Calculated properties

LaSrSi3 in Cmcm was studied in r2SCAN+SOC, where its density of states N(E) averaged over approximately EF ± 0.2 eV equals 0.501 states/eV per atom. Cs5AuBr4 in I4/mmm was studied in DFT-PBEsol (remark: without LO-TO splitting), where its ω_max(Γ) equals 91 cm^-1. Within DFT-r2SCAN, Hg substituting for Zn in ZnNi2V in P4/mmm (1 out of 8) is found to have a substitutional energy of 1.47 eV. Within r2SCAN+D3(BJ)-ATM, Zn2Hg3Te5 in Cm is found to have a calculated largest spacing between adjacent energy levels near the Fermi level of 0.292 eV and a calculated E_gap (HOMO-LUMO) of 0.292 eV. GaAgMgBa in R3m was studied in DFT-HSE06 (remark: doubtful: it includes the strain energy of another functional's geometry), where its ΔHf equals -0.26 eV atom⁻¹. The (100) facet of CoRhScSi2 in I-4m2 (film thickness 7.7 Å) was studied in DFT-PBEsol, where its density of states N(E) averaged over approximately EF ± 0.2 eV equals 0.627 states/eV per atom. Cu substituting for Co in Al2AgCo in I-4m2 (1 out of 9) was studied in DFT-HSE06 (remark: doubtful: it includes the strain energy of another functional's geometry), where its substitutional energy equals -0.62 eV. RhIrLaSb2 in P4/nmm was studied in HLE17, where its density of states N(E) averaged over approximately EF ± 0.2 eV equals 1.011 states/eV per atom. Within r2SCAN+SOC, the (110) surface of CaLaS2 in P4/mmm (17.2 Å film) is found to have a workfunction of 1.91 eV. Ta2S5 in C2/c was studied in evGW0@r2SCAN, where its calculated bandgap equals 1.12 eV. Within HISS+SOC, GaAuCa2 in P4/mmm is found to have a density of states N(E) averaged over approximately EF ± 0.2 eV of 0.411 states/eV per atom. Within WC, GeSi2N4 in P2_1/m (remark: doubtful: it includes the strain energy of another functional's geometry) is found to have a ΔHf of -0.80 eV atom⁻¹. Neutral antisite Pt on the Mg sublattice (next to 7 Pt and 1 Rh) in Pt2RhMg3 in P-3m1 (48-atom host supercell) was studied in DFT-HSE06, where its density of states N(E) averaged over approximately EF ± 0.4 eV equals 0.213 states/eV per atom. Ti2Hf4Si3Ge in Amm2 was studied in SCAN+rVV10, where its calculated bandgap equals 0.00 eV. Within DFT-PBEsol, Pd substituting for Ca (10-fold site) in Ca3SiO in Imma (1 in 18) is found to have a substitutional energy of 1.80 eV. Within DFT-r2SCAN, IrY3O7 in Cmcm is found to have a ρ_calc of 6.768 g/cm^3, a mean nearest-neighbour (NN) spacing of 2.079 angstrom, a lattice parameter a of 10.46 angstrom, a cell length b of 7.298 angstrom, a length of lattice vector c of 7.339 angstrom and an average bond length from Y to its 4 closest atoms of 2.277 angstrom. Al5GaSc2N8 in Cm was studied in DFT-PBEsol, where its calculated largest spacing between adjacent energy levels near the Fermi level equals 3.333 eV and its calculated E_gap (HOMO-LUMO) equals 3.333 eV. Within DFT-r2SCAN, Ag substituting for Al in zinc aluminate spinel in Fd-3m (1 out of 8) is found to have a net spin magnetisation per cell of 2 μ_B and a largest atomic spin magnetic moment of 0.771 μ_B. Within DFT-HSE06, Zn substituting for Ag in YAgS2 in P3m1 (1 in 9) (remark: doubtful: it includes the strain energy of another functional's geometry) is found to have a substitutional energy of 1.05 eV. The (110) facet of Mn3V2Ta in P4/mmm (film thickness 8.2 Å) was studied in DFT-PBEsol (remark: doubtful), where its density of states N(E) averaged over approximately EF ± 0.2 eV equals 0.850 states/eV per atom, its spin polarization around the Fermi energy equals -9.35 % and its largest atomic spin magnetic moment equals 1.343 μ_B. Within DFT-r2SCAN, Cd substituting for Cu (site 5 of 5) in Cu7Ag in P2/m (1 out of 28) is found to have a lattice parameter a of 4.515 angstrom, a cell length b of 2.616 angstrom, a length of lattice vector c of 8.599 angstrom, an avg. dopant–NN distance (12 neighbors) of 2.679 angstrom and a lattice volume change on a per-atom basis of 2.168 %. Within DFT-HSE06, a neutral Ag vacancy in CuAgBa2Te2F2 in P-4m2 (32-atom host supercell) is found to have a calculated largest spacing between adjacent energy levels near the Fermi level of 2.332 eV and a calculated E_gap (HOMO-LUMO) of 0.000 eV. Within r2SCAN+SOC, the (11-20) facet of AlInAg6 in R-3 (film thickness 3.8 Å) is found to have a density of states N(E) averaged over approximately EF ± 0.2 eV of 0.406 states/eV per atom. MgCa3O12 in C2 was studied in DFT-HSE06, where its ρ_calc equals 3.040 g/cm^3, its mean nearest-neighbour (NN) spacing equals 1.644 angstrom, its lattice parameter a equals 12.74 angstrom, its cell length b equals 5.594 angstrom, its length of lattice vector c equals 5.765 angstrom and its angle between the a and c axes of the conventional cell equals 116.5 degrees.